{"formula": "wurtzite AlN", "sg": "P63mc", "case": "C on N's site next to Y on Al's site, in its lowest form at each charge", "xc": "DD-r2SCAN", "remark": "not checked against measurements", "lowest principal value of the elastic dipole (positive if it expands the crystal) (charge +3, Fermi level at the valence band top) [eV]": 16.4, "middle principal value of the elastic dipole (positive if it expands the crystal) (charge +3, Fermi level at the valence band top) [eV]": 19.4, "highest principal value of the elastic dipole (positive if it expands the crystal) (charge +3, Fermi level at the valence band top) [eV]": 38.5}
{"formula": "4H-SiC", "case": "Al–Cl defect pair (AlSi–ClC), charge-state-specific ground-state geometry", "xc": "DFT-r2SCAN", "remark": "not checked against measurements", "lowest principal value of the elastic dipole (positive if it expands the crystal) (charge +2, Fermi level at the valence band top) [eV]": 7.2, "middle principal value of the elastic dipole (positive if it expands the crystal) (charge +2, Fermi level at the valence band top) [eV]": 23.6, "highest principal value of the elastic dipole (positive if it expands the crystal) (charge +2, Fermi level at the valence band top) [eV]": 23.6}
{"formula": "monoclinic HfO2", "sg": "P2_1/c, #14", "case": "Lu–vacancy defect pair (LuHf–VO), charge-state-specific ground-state geometry", "xc": "DFT-HSE06", "remark": "not checked against measurements", "lowest principal value of the elastic dipole (positive if it expands the crystal) (charge -1, Fermi level at the valence band top) [eV]": 2.1, "middle principal value of the elastic dipole (positive if it expands the crystal) (charge -1, Fermi level at the valence band top) [eV]": 4.5, "highest principal value of the elastic dipole (positive if it expands the crystal) (charge -1, Fermi level at the valence band top) [eV]": 9.0}